Br3 Hg1 Rb1(1 1 0) slab [#12], 8.3 Å thick film
functional: MS0
remark: doubtful: it includes the strain energy of another functional's geometry
specific surface energy: 0.09 J m⁻²

Ca1 Cu2 Ge2 Y1(11-20) slab [#164], 8.4 Å thick film
functional: r²SCAN
specific surface energy: 1.37 J m⁻²

Sc2Cu2Sn [P4/mbm], (101) surface, 7.8 Å film
functional: GGA-PBEsol
specific surface energy: 1.53 J m⁻²

Ti2Mo6Al [C2/m], (001) surface, 9.6 Å film
functional: GGA-PBEsol
specific surface energy: 2.84 J m⁻²

YSc2N3 [Pmmn], (100) surface, 9.7 Å film
functional: PET-OMAD-S (machine-learned potential)
specific surface energy: 2.49 J m⁻²

Heusler MgNi2Sb(1 1 0) slab, 8.6 Å thick film
functional: MACE-MPA-0 (machine-learned potential)
specific surface energy: 0.69 J m⁻²

N1 Sn1 Zr3(1 0 0) slab [#63], 3.4 Å thick film
functional: r²SCAN
specific surface energy: 1.73 J m⁻²

F3 Li2 Rb1(1 0 0) slab [#139], 5.8 Å thick film
functional: GGA-PBEsol
specific surface energy: 0.42 J m⁻²

Ga2 Ru1 Sc6(10-10) slab [#189], 13.2 Å thick film
functional: HSE12
remark: doubtful: it includes the strain energy of another functional's geometry
specific surface energy: 1.40 J m⁻²

Cu1 Se2(11-20) slab [#194], 9.5 Å thick film
functional: GGA-PBEsol
specific surface energy: 0.43 J m⁻²

ordered In0.6Ga0.4Te(1 0 0) slab [#12], 10.9 Å thick film
functional: MACE-MPA-0 (machine-learned potential)
specific surface energy: 0.25 J m⁻²

Cu4 In1 Pd7(0 0 1) slab [#2], 6.6 Å thick film
functional: SevenNet-0 (machine-learned potential)
specific surface energy: 1.49 J m⁻²

Ni5O8 [C2/m], (100) surface, 4.5 Å film
functional: GGA-PBEsol
remark: not the ground state
specific surface energy: 0.64 J m⁻²

C3 Ge1 Si3 Sn1(0 1 0) slab [#38], 17.2 Å thick film
functional: HISS
remark: doubtful: it includes the strain energy of another functional's geometry
specific surface energy: 1.80 J m⁻²

Ga4 Hg1 Sb4 Te1(11-20) slab [#160], 4.4 Å thick film
functional: GGA-PBEsol
specific surface energy: 0.38 J m⁻²

ScCrO3 [Pnma], (001) surface, 5.0 Å film
functional: GGA-PBEsol
remark: not the ground state
specific surface energy: 1.69 J m⁻²

Ga1 Ge2 Ir1(0 1 0) slab [#63], 12.8 Å thick film
functional: r²SCAN
specific surface energy: 0.89 J m⁻²

Al3 Cu4 W1(1 1 0) slab [#123], 3.9 Å thick film
functional: r²SCAN
specific surface energy: 1.41 J m⁻²

Mo2 Nb1 W1(0 1 0) slab [#71], 9.0 Å thick film
functional: HISS
remark: doubtful: it includes the strain energy of another functional's geometry
specific surface energy: 3.37 J m⁻²

N1 Ti3 Zn2(0 0 1) slab [#213], 5.1 Å thick film
functional: LDA
remark: doubtful: it includes the strain energy of another functional's geometry
specific surface energy: 2.54 J m⁻²

CoPS [Pmn21], (100) surface, 13.4 Å film
functional: SCAN+rVV10
remark: doubtful: it includes the strain energy of another functional's geometry
specific surface energy: 1.95 J m⁻²

Pd1 Rh5(1 1 0) slab [#123], 5.7 Å thick film
functional: HSE06
remark: doubtful: it includes the strain energy of another functional's geometry
specific surface energy: 2.39 J m⁻²

Co1 Rh1 Sn1 Ti1(1 1 0) slab [#216], 4.4 Å thick film
functional: LDA
remark: not the ground state; doubtful: it includes the strain energy of another functional's geometry
specific surface energy: 1.68 J m⁻²

Al1 Cu4 Pt3(11-20) slab [#160], 4.1 Å thick film
functional: r²SCAN
specific surface energy: 1.81 J m⁻²

Gd1 O4 V1(0 0 1) slab [#88], 8.5 Å thick film
functional: BEEF-vdW
remark: doubtful: it includes the strain energy of another functional's geometry
specific surface energy: 0.64 J m⁻²

Al1 La1 Mg1 Pd2(1 0 0) slab [#129], 10.7 Å thick film
functional: SevenNet-0 (machine-learned potential)
specific surface energy: 0.82 J m⁻²

Al3B2P4As [Cm], (010) surface, 7.1 Å film
functional: GGA-PBEsol
specific surface energy: 0.92 J m⁻²

Pt2Cu [I4/mmm], (001) surface, 5.6 Å film
functional: HSE06
remark: doubtful: it includes the strain energy of another functional's geometry
specific surface energy: 2.01 J m⁻²

Ge1 Mg1 N2(1 1 0) slab [#122], 10.0 Å thick film
functional: HSE06
specific surface energy: 1.91 J m⁻²

Ti2ZnO [Cmcm], (110) surface, 8.7 Å film
functional: HSE12s
remark: doubtful: it includes the strain energy of another functional's geometry
specific surface energy: 1.77 J m⁻²

Co5 Mo1(10-10) slab [#189], 3.8 Å thick film
functional: HSEsol
remark: doubtful: it includes the strain energy of another functional's geometry
specific surface energy: 1.98 J m⁻²

BaCuO2 [P3121], (10-10) surface, 11.4 Å film
functional: MACE-MPA-0 (machine-learned potential)
specific surface energy: 0.70 J m⁻²